Computed values

Within r²SCAN, ZnPt(CN)4 [P42/mcm] is found to have a frequency of the strongest IR mode of 2236 1/cm, an integrated intensity of the strongest infrared absorption band of 1096 km/mol, a sum of infrared (IR) band intensities of 2553 km/mol and a frequency of the highest polar LO mode of 2257 1/cm.
glaserite-type Rb₃NaRu₂O₈ was studied in r2SCAN and HSE06, where its clamped-ion dielectric permittivity ε(∞) equals 2.85, its n equals 1.69, its double refraction equals 0.032, its sub-gap reflectivity R equals 0.065, its electronic polarizability αe equals 22.8 Å³ per formula unit and its frequency of the highest polar LO mode equals 890 1/cm.
Ba₂AgCo₃F₁₂ [C2/m] was studied in r2SCAN+U (remark: without LO-TO splitting), where its ω_max(Γ) equals 638 1/cm.
quartz-type BAsO₄ (for T = 600 K) was studied in r²SCAN, where its κL,a equals 4.1 W/m-K, its lattice thermal conductivity κl in the b direction equals 4.1 W/m-K and its κL along c equals 7.5 W/m-K.